Computed values

Within r2SCAN meta-GGA, Zr3GeO8 in I-42m (+1% biaxial strain in the (110) plane) is found to have a strain perpendicular to the (110) plane of -0.783 %.
Within r2SCAN meta-GGA, YAlO2S in P4mm, no. 99 is found to have a volume of 15 Å^3/atom.
Sr4Ti3O10 in I4/mmm, no. 139 (-0.5% biaxial strain in the (001) plane) was studied in r2SCAN meta-GGA, where its unit-cell edge length a equals 3.885 Å, its length of lattice vector c equals 28.24 Å, its theoretical density equals 5.096 g/cm³, its average nearest-neighbour interatomic distance equals 2.105 Å, its minimum first-shell coordination distance d_min of Ti equals 1.943 Å and its maximum first-shell bond length around titanium equals 1.995 Å. When unstrained Sr4Ti3O10 (Ruddlesden-Popper, I4/mmm) is measured, a = 3.9, c = 28.1 Å.
Sr3Se2Te in P-3m1, no. 164 was studied in N12, where its total (electronic + ionic) dielectric constant equals 13.
Within MACE-MPA-0 (machine-learned potential), YNi3Au2 in P6/mmm, no. 191 is found to have an E_f of -0.3 eV atom⁻¹.
Cs2Au2HfSe3S in P1, no. 1 (on the lattice of Cs2Ag2HfSe3S) was studied in DFT (PBEsol) (remark: doubtful), where its total (electronic + ionic) dielectric constant equals 11.
Within SG4, SrThBr6 in R-3 (on the lattice of SrThCl6) (remark: without LO-TO splitting) is found to have a top zone-centre optical mode of 190 1/cm.
BeCdHgSe3 in P3m1, no. 156 was studied in DFT (PBEsol), where its volume equals 24 Å^3/atom.
Within HSE06 hybrid DFT, SrRh2As2 in I4/mmm, no. 139 (+3.6% uniaxial strain along [001]) is found to have a theoretical bandgap of 0.0 eV.
Zn4S2SeTe in P-4m2, no. 115 was studied in DFT (PBEsol) (remark: doubtful), where its harmonic mean of the directional hole effective masses equals 0.269 m0.
Within PET-OMat-S (machine-learned potential), Y2Se3 in C2/m, no. 12 (+1.5% biaxial strain in the (001) plane) is found to have a volume of 30 Å^3/atom.
Within HSE06+D3(BJ), In2Ga2SSe3 in Pm, no. 6 is found to have an E_f of -0.6 eV atom⁻¹.
SnSi7 in R3m, no. 160 (on the lattice of GeSi7) was studied in r2SCAN meta-GGA, where its average nearest-neighbour interatomic distance equals 2.329 Å and its average Sn-site bond length (4 nearest neighbors) equals 2.476 Å.
Within r²SCAN+D3(BJ), Ta2O5 in Pmmn, no. 59 is found to have a total (electronic + ionic) dielectric constant of 41. In experiments on Ta2O5 (amorphous), the static permittivity is 25.
Al2InGaPSb3 in Amm2, no. 38 was studied in DFT-LDA, where its volume equals 27 Å^3/atom.
ZrCu2Zn in Fm-3m, no. 225 was studied in RPA@r²SCAN, where its E_f equals -0.2 eV atom⁻¹.
Within HSE06+D3, F in Cmce, no. 64 (at 3 GPa) is found to have a volume of 12 Å^3/atom.
Within MS0, CaCdZnS3 in Cm is found to have a theoretical direct band gap of 2.595 eV.
RbAu3Si in R3m, no. 160 (+1.5% biaxial strain in the (11-20) plane) was studied in r2SCAN meta-GGA (remark: without LO-TO splitting), where its top zone-centre optical mode equals 304 1/cm.
Within GW (G0W0 from HSE06), InAl3AsSb3 in Cm, no. 8 (at 2 GPa) is found to have a theoretical direct band gap of 1.392 eV.
Ga4SbP3 in P-43m, no. 215 was studied in HSE06 hybrid DFT, where its volume equals 22 Å^3/atom.
RuCoPbO6 in P312, no. 149 (at 2 GPa) was studied in HSE06 hybrid DFT (remark: doubtful), where its volume equals 11 Å^3/atom.
B2PSb in R3m (at 4 GPa) was studied in DFT (PBEsol), where its theoretical direct band gap equals 1.622 eV.
BaCaPF in P4/nmm, no. 129 was studied in DD-PBE0, where its theoretical bandgap equals 2.9 eV.